Simulation summary

Formula	Functional	Remark	Result
junction between β-AlGa₀.₇₅In₀.₂₅O₃ and β-Ga₀.₇₅Al₁.₂₅O₃ on a (010) β-Al₀.₇₅In₀.₂₅GaO₃ substrate	a dielectric-dependent hybrid + spin-orbit coupling	this method failed a lab check: barrier for holes	valence band offset (β-AlGa0.75In0.25O3 relative to β-Ga0.75Al1.25O3) -0.0130 eV
junction between KTaO₃ and SrTiO₃ on a (001) SrTiO₃ substrate	a dielectric-dependent hybrid + spin-orbit coupling	-	valence band offset (KTaO₃ relative to SrTiO₃) -0.529 eV; calculated energy gap of KTaO₃ 3.85 eV; calculated energy gap of SrTiO₃ 3.45 eV
junction between Zn₀.₈₁₂₅Mg₀.₁₈₇₅O and Zn₀.₈₇₅Mg₀.₁₂₅O on a (0001) ZnO substrate	HSE06 + spin-orbit coupling	this method failed a lab check: barrier for holes	valence band offset (Zn0.8125Mg0.1875O relative to Zn0.875Mg0.125O) -0.0291 eV
In0.3125Ga0.6875As0.3125Sb0.6875/Al0.8125Ga0.1875As0.125Sb0.875 on InAs(001)	HSE06 + spin-orbit coupling	-	valence band offset (In₀.₃₁₂₅Ga₀.₆₈₇₅As₀.₃₁₂₅Sb₀.₆₈₇₅ relative to Al₀.₈₁₂₅Ga₀.₁₈₇₅As₀.₁₂₅Sb₀.₈₇₅) 0.314 eV; calculated energy gap of Al₀.₈₁₂₅Ga₀.₁₈₇₅As₀.₁₂₅Sb₀.₈₇₅ 1.46 eV
junction between Y₀.₅La₀.₅InO₃ and Sr₀.₅Ba₀.₅TiO₃ on a (001) NdScO₃ substrate	a dielectric-dependent hybrid + spin-orbit coupling	-	valence band offset (Y0.5La0.5InO3 relative to Sr0.5Ba0.5TiO3) -0.258 eV; calculated energy gap of Y0.5La0.5InO3 4.83 eV; calculated energy gap of Sr0.5Ba0.5TiO3 3.18 eV
β-Al1.25Ga0.75O3/β-Ga2O3 on β-AlGaO3(010)	a dielectric-dependent hybrid + spin-orbit coupling	this method failed a lab check: barrier for holes	valence band offset (β-Al₁.₂₅Ga₀.₇₅O₃ relative to β-Ga₂O₃) -0.0816 eV
junction between β-Ga₁.₇₅Al₀.₂₅O₃ and β-Ga₁.₇₅In₀.₂₅O₃ on a (001) β-Al₀.₅In₀.₂₅Ga₁.₂₅O₃ substrate	a dielectric-dependent hybrid + spin-orbit coupling	this method failed a lab check: barrier for holes	valence band offset (β-Ga1.75Al0.25O3 relative to β-Ga1.75In0.25O3) 0.0112 eV
junction between GaN and Ga₀.₈₇₅Al₀.₁₂₅N on a (101̄0) GaN substrate	HSE06 + spin-orbit coupling	this method failed a lab check: barrier for holes	valence band offset (GaN relative to Ga0.875Al0.125N) 0.0714 eV
junction between Ga₀.₀₆₂₅Al₀.₉₃₇₅N and Al₀.₉₃₇₅In₀.₀₆₂₅N on a (101̄0) Al₀.₂₅Ga₀.₇₅N substrate	HSE06 + spin-orbit coupling	this method failed a lab check: barrier for holes	valence band offset (Ga0.0625Al0.9375N relative to Al0.9375In0.0625N) -0.193 eV
junction between In₀.₀₆₂₅Al₀.₈₁₂₅Ga₀.₁₂₅N and Ga₀.₉₃₇₅Al₀.₀₆₂₅N on a (0001) GaN substrate	HSE06 + spin-orbit coupling	this method failed a lab check: barrier for holes	valence band offset (In0.0625Al0.8125Ga0.125N relative to Ga0.9375Al0.0625N) -0.408 eV
junction between Ga₀.₀₆₂₅Al₀.₉₃₇₅N and GaN on a (0001) AlN substrate	HSE06 + spin-orbit coupling	this method failed a lab check: barrier for holes	valence band offset (Ga0.0625Al0.9375N relative to GaN) -0.862 eV
junction between Ag₀.₅K₀.₅NbO₃ and BaTiO₃ on a (001) BiScO₃ substrate	a dielectric-dependent hybrid + spin-orbit coupling	-	valence band offset (Ag0.5K0.5NbO3 relative to BaTiO3) 0.0922 eV; calculated energy gap of Ag0.5K0.5NbO3 2.71 eV; calculated energy gap of BaTiO₃ 3.14 eV
In0.3125Al0.6875N/In0.125Al0.875N on In0.3125Al0.6875N(0001)	HSE06 + spin-orbit coupling	this method failed a lab check: barrier for holes	valence band offset (In₀.₃₁₂₅Al₀.₆₈₇₅N relative to In₀.₁₂₅Al₀.₈₇₅N) 0.337 eV
InP/ZnSe on In0.75Ga0.25P(110)	HSE06 + spin-orbit coupling	-	valence band offset (InP relative to ZnSe) 0.517 eV; calculated energy gap of InP 1.43 eV; calculated energy gap of ZnSe 2.07 eV
junction between NaNbO₃ and NaSbO₃ on a (001) NaNbO₃ substrate	a dielectric-dependent hybrid + spin-orbit coupling	-	valence band offset (NaNbO₃ relative to NaSbO₃) 0.619 eV; calculated energy gap of NaNbO₃ 3.53 eV; calculated energy gap of NaSbO₃ 3.48 eV
junction between AlP₀.₂₅As₀.₇₅ and Ge on a (110) GaAs substrate	HSE06 + spin-orbit coupling	-	valence band offset (AlP0.25As0.75 relative to Ge) -1.34 eV; calculated energy gap of AlP0.25As0.75 1.98 eV; calculated energy gap of Ge 0.711 eV
junction between Cd₀.₄₃₇₅Mg₀.₅₆₂₅S₀.₅Se₀.₅ and Al₀.₀₆₂₅In₀.₉₃₇₅P on a (110) Cd₀.₆₂₅Mg₀.₃₇₅S substrate	HSE06 + spin-orbit coupling	-	valence band offset (Cd0.4375Mg0.5625S0.5Se0.5 relative to Al0.0625In0.9375P) -1.17 eV; calculated energy gap of Cd₀.₄₃₇₅Mg₀.₅₆₂₅S₀.₅Se₀.₅ 2.75 eV; calculated energy gap of Al0.0625In0.9375P 1.56 eV
junction between LaY₀.₅In₀.₅O₃ and Pb₀.₅Ba₀.₅ZrO₃ on a (001) LaSc₀.₇₅Lu₀.₂₅O₃ substrate	a dielectric-dependent hybrid + spin-orbit coupling	-	valence band offset (LaY0.5In0.5O3 relative to Pb0.5Ba0.5ZrO3) -0.467 eV; calculated energy gap of LaY0.5In0.5O3 6.27 eV; calculated energy gap of Pb0.5Ba0.5ZrO3 4.18 eV
junction between Ge and Ga₀.₄₃₇₅In₀.₅₆₂₅P on a (110) Ge substrate	HSE06 + spin-orbit coupling	-	valence band offset (Ge relative to Ga0.4375In0.5625P) 0.958 eV; calculated energy gap of Ge 0.716 eV; calculated energy gap of Ga0.4375In0.5625P 1.85 eV
junction between SrSnO₃ and Na₀.₅Ag₀.₅Nb₀.₂₅Sb₀.₇₅O₃ on a (001) AgTaO₃ substrate	a dielectric-dependent hybrid + spin-orbit coupling	-	valence band offset (SrSnO₃ relative to Na₀.₅Ag₀.₅Nb₀.₂₅Sb₀.₇₅O₃) -0.939 eV; calculated energy gap of SrSnO₃ 4.67 eV; calculated energy gap of Na₀.₅Ag₀.₅Nb₀.₂₅Sb₀.₇₅O₃ 2.79 eV
junction between β-Al₀.₂₅In₀.₂₅Ga₁.₅O₃ and β-AlGa₀.₅In₀.₅O₃ on a (010) β-In₀.₂₅Ga₁.₇₅O₃ substrate	a dielectric-dependent hybrid + spin-orbit coupling	this method failed a lab check: barrier for holes	valence band offset (β-Al0.25In0.25Ga1.5O3 relative to β-AlGa0.5In0.5O3) 0.0669 eV
junction between BiScO₃ and KTaO₃ on a (001) KTaO₃ substrate	a dielectric-dependent hybrid + spin-orbit coupling	-	valence band offset (BiScO₃ relative to KTaO₃) 0.837 eV; calculated energy gap of BiScO₃ 3.52 eV; calculated energy gap of KTaO₃ 3.77 eV
junction between Pb₀.₅Sr₀.₅HfO₃ and BaSnO₃ on a (001) BaSnO₃ substrate	a dielectric-dependent hybrid + spin-orbit coupling	-	valence band offset (Pb0.5Sr0.5HfO3 relative to BaSnO3) 1.15 eV; calculated energy gap of Pb0.5Sr0.5HfO3 4.35 eV; calculated energy gap of BaSnO₃ 3.03 eV
junction between In₀.₀₆₂₅Al₀.₁₂₅Ga₀.₈₁₂₅N and Ga₀.₆₂₅Al₀.₃₇₅N on a (101̄0) GaN substrate	HSE06 + spin-orbit coupling	this method failed a lab check: barrier for holes	valence band offset (In0.0625Al0.125Ga0.8125N relative to Ga0.625Al0.375N) 0.235 eV
junction between In₀.₆₂₅Al₀.₃₇₅As₀.₅₆₂₅P₀.₄₃₇₅ and CdTe₀.₁₂₅S₀.₈₇₅ on a (110) InP substrate	HSE06 + spin-orbit coupling	-	valence band offset (In0.625Al0.375As0.5625P0.4375 relative to CdTe0.125S0.875) 0.651 eV; calculated energy gap of In₀.₆₂₅Al₀.₃₇₅As₀.₅₆₂₅P₀.₄₃₇₅ 1.47 eV; calculated energy gap of CdTe0.125S0.875 1.64 eV
junction between Ga0.8125Al0.1875N and In0.125Al0.8125Ga0.0625N on a (0001) Ga0.8125Al0.1875N substrate	HSE06 + spin-orbit coupling	this method failed a lab check: barrier for holes	valence band offset (Ga0.8125Al0.1875N relative to In0.125Al0.8125Ga0.0625N) 0.315 eV
junction between Zn₀.₃₇₅Cd₀.₆₂₅S₀.₀₆₂₅Se₀.₉₃₇₅ and AlSb₀.₅As₀.₅ on a (110) ZnS₀.₃₁₂₅Te₀.₆₈₇₅ substrate	HSE06 + spin-orbit coupling	-	valence band offset (Zn0.375Cd0.625S0.0625Se0.9375 relative to AlSb0.5As0.5) -1.01 eV; calculated energy gap of Zn₀.₃₇₅Cd₀.₆₂₅S₀.₀₆₂₅Se₀.₉₃₇₅ 1.66 eV; calculated energy gap of AlSb0.5As0.5 1.47 eV
junction between NaTaO₃ and LaScO₃ on a (001) SmScO₃ substrate	a dielectric-dependent hybrid + spin-orbit coupling	-	valence band offset (NaTaO₃ relative to LaScO₃) -0.126 eV; calculated energy gap of NaTaO₃ 4.07 eV; calculated energy gap of LaScO₃ 6.20 eV
In0.1875Ga0.8125N/In0.125Al0.625Ga0.25N on GaN(10−10)	HSE06 + spin-orbit coupling	this method failed a lab check: barrier for holes	valence band offset (In₀.₁₈₇₅Ga₀.₈₁₂₅N relative to In₀.₁₂₅Al₀.₆₂₅Ga₀.₂₅N) 0.481 eV
junction between β-AlGa₀.₅In₀.₅O₃ and β-Al₀.₇₅In₀.₅Ga₀.₇₅O₃ on a (001) β-In₀.₅Ga₁.₅O₃ substrate	a dielectric-dependent hybrid + spin-orbit coupling	this method failed a lab check: barrier for holes	valence band offset (β-AlGa0.5In0.5O3 relative to β-Al0.75In0.5Ga0.75O3) -0.160 eV
junction between Mg₀.₆₈₇₅Cd₀.₃₁₂₅S and In₀.₀₆₂₅Al₀.₇₅Ga₀.₁₈₇₅As₀.₈₁₂₅P₀.₁₈₇₅ on a (110) Ge substrate	HSE06 + spin-orbit coupling	-	valence band offset (Mg0.6875Cd0.3125S relative to In0.0625Al0.75Ga0.1875As0.8125P0.1875) -1.79 eV; calculated energy gap of Mg0.6875Cd0.3125S 3.52 eV; calculated energy gap of In₀.₀₆₂₅Al₀.₇₅Ga₀.₁₈₇₅As₀.₈₁₂₅P₀.₁₈₇₅ 1.97 eV
junction between Ga₀.₀₆₂₅Al₀.₉₃₇₅N and GaN on a (0001) GaN substrate	HSE06 + spin-orbit coupling	this method failed a lab check: barrier for holes	valence band offset (Ga0.0625Al0.9375N relative to GaN) -0.493 eV